Computed values

formula & symmetry & case & method & remark & result & experiment \\
\hline
trigonal CsKSeF6 & P312 & neutral H at an interstitial site (H_i), supercell of 27 atoms & DSH & - & calculated largest gap near E_F 7.714 eV; calculated ε(lowest unoccupied) − ε(highest occupied) 7.714 eV; M_tot per cell 1 Bohr magnetons; highest spin magnetic moment among all atomic sites 0.386 Bohr magnetons & - \\
monoclinic IrInO4 & P2_1/c & - & r²SCAN & - & electronic density of states near the Fermi level (within about 0.4 eV) 0.497 states/eV per atom & - \\
BaZrIr & P4/nmm & (100) surface, 7.0 Å film & HSE & - & WF 2.73 eV & - \\
Cd6ZnTe7 & R3m & neutral O interstitial, 42-atom cell & HSE & - & calculated largest gap near E_F 1.622 eV; calculated ε(lowest unoccupied) − ε(highest occupied) 1.622 eV & - \\
hexagonal Y8Ni & P-62m & neutral Ni self-interstitial (Ni_i), Ni-rich limit, 27-atom supercell & r²SCAN & - & defect formation energy -0.56 eV & - \\
tetragonal Na2HgSnSe4 & I-4 & Ga dopant on a Hg site (GaHg), substitution level 1/4 & HSE & doubtful: it relaxed to a cell whose proportions differ from the given one's by over 8% & calculated largest gap near E_F 1.904 eV; calculated ε(lowest unoccupied) − ε(highest occupied) 0.000 eV & - \\
tetragonal NbTe4 & P4/mcc & (100) facet, thickness t = 13.0 Å & r²SCAN & - & WF 4.87 eV & - \\
monoclinic Sb2TeSeBr2 & Pm & - & HSE06+D3 & - & compression modulus 18 GPa & - \\
orthorhombic LiHTe & Pmc2_1 & (110) facet, thickness t = 3.7 Å & GGA-PBEsol & - & film thickness (nucleus to nucleus) 3.151 angstrom; minimum atomic pair distance r_min 1.676 angstrom & - \\
monoclinic Tl2ReBr6 & C2/m & ultrathin sheet, layer number N = 1 & LDA & not the ground state & highest spin magnetic moment among all atomic sites 2.318 Bohr magnetons & - \\
orthorhombic Ca2CdAsSb & Cmc2_1 & - & TASK & - & hole effective mass (harmonic mean over directions) 0.501 mₑ & - \\
monoclinic TiSn3S8 & P2/m & ultrathin sheet, layer number N = 1 & N12-SX & - & calculated E_g 1.42 eV & - \\
monoclinic K2CdPbO4 & P2/m & neutral K-site vacancy (VK) (site 1 of 2), supercell of 32 atoms & GGA-PBEsol & - & M_tot per cell 1 Bohr magnetons; highest spin magnetic moment among all atomic sites 0.138 Bohr magnetons & - \\
MgYRh4Sb2 & R-3m & (11-20) surface, 11.1 Å film & r²SCAN & - & electronic density of states near the Fermi level (within about 0.2 eV) 0.557 states/eV per atom & - \\
monoclinic Mg5In2Sn2 & C2/m & - & PET-MAD-S 1.6 (machine-learned potential) & - & arithmetic mean of the Voigt and Reuss shear moduli 18.94 GPa; Young's modulus (Voigt–Reuss–Hill average) 49.71 GPa; Poisson's ratio (Voigt–Reuss–Hill average) 0.312; longitudinal sound speed in the polycrystalline material 3.908 km/s; S-wave velocity of the polycrystalline material 2.042 km/s; Debye temperature from elastic wave velocities 236.1 K & - \\
trigonal Pd2In3 & P-3m1 & Sb dopant on an In site (SbIn) (11-fold site), substitution level 1/18 & GGA-PBEsol & - & ΔE_sub 0.32 eV & - \\
monoclinic Ga4As3Sb & Cm & Bi dopant on a Sb site (BiSb) (site 2 of 2), substitution level 1/6 & HSE & - & calculated ε(lowest unoccupied) − ε(highest occupied) 0.046 eV; calculated largest gap near E_F 0.243 eV & GaAs0.75Sb0.25 (alloy, F-43m): band gap 1.08 eV (film, 300 K, photoemission) \\
monoclinic InAl5P2As4 & Pm & - & LDA & - & calculated largest gap near E_F 0.947 eV; calculated ε(lowest unoccupied) − ε(highest occupied) 0.947 eV & - \\
trigonal Rh3Zn2Sb & P-3m1 & - & GGA-PBEsol & - & calculated E_g 0.00 eV & - \\
tetragonal AgGaAl5 & P4/mmm & neutral Ga-site vacancy (VGa), 28-atom supercell, elemental reference states & GGA-PBEsol & doubtful & defect formation energy 0.92 eV & - \\
monoclinic Pd2AsSe & P2_1/c & (001) facet, thickness t = 5.7 Å & r²SCAN & - & surface energy γ 0.78 J/m2 & - \\
orthorhombic MnCoAlB2 & Amm2 & (010) facet, thickness t = 7.2 Å & HSE & doubtful: it includes the strain energy of another functional's geometry & surface energy γ 1.62 J/m2 & - \\
hexagonal Hf2MoN3 & P-6m2 & neutral N self-interstitial (N_i), 48-atom supercell, elemental reference states & PET-OMat-S (machine-learned potential) & - & defect formation energy 2.14 eV & - \\
monoclinic K2BF6 & Cm & (010) facet, thickness t = 10.4 Å & r²SCAN & - & valence band maximum below the vacuum level 6.98 eV & - \\
Ba5Ca & P-62m & - & GGA-PBEsol & - & V/N 54.4 Å^3/atom & - \\
AuSn & Pnma & (001) surface, 8.3 Å film & r²SCAN & - & surface energy γ 0.49 J/m2 & - \\
tetragonal TaNb2Mo3 & P4/mmm & - & GGA-PBEsol & - & C33 418.2 GPa; C44 73.09 GPa; Poisson's ratio (Voigt–Reuss–Hill average) 0.330; longitudinal sound speed in the polycrystalline material 5.692 km/s; S-wave velocity of the polycrystalline material 2.865 km/s; Debye temperature from elastic wave velocities 377.2 K & - \\
Ti2InS & R3m & - & PET-OMAD-S (machine-learned potential) & - & V/N 17.2 Å^3/atom & - \\
tetragonal ZrPt6Ag & P4/mmm & Zn dopant on a Pt site (ZnPt) (next to 4 Ag and 8 Pt), with 4.17% zinc & r²SCAN & - & unit-cell parameter a 3.997 angstrom; c 7.970 angstrom; average distance from the impurity site to the 12 nearest atoms 2.815 angstrom; ΔV/V (per-atom volumes) -0.199 % & - \\
Mg2C & Fm-3m & Pd substituting for Mg, 3.85% Pd & HSE & - & M_tot per cell 2 Bohr magnetons; highest spin magnetic moment among all atomic sites 0.499 Bohr magnetons & - \\
triclinic RbGaBr6 & P1 & S dopant on a Br site (SBr) (site 3 of 6), substitution level 1/18 & GGA-PBEsol & - & M_tot per cell 1 Bohr magnetons; highest spin magnetic moment among all atomic sites 0.466 Bohr magnetons & - \\
orthorhombic Co2Si & - & Pt dopant on a Co site (PtCo) (site 1 of 2), substitution level 1/16 & GGA-PBEsol & - & ΔE_sub 0.13 eV & - \\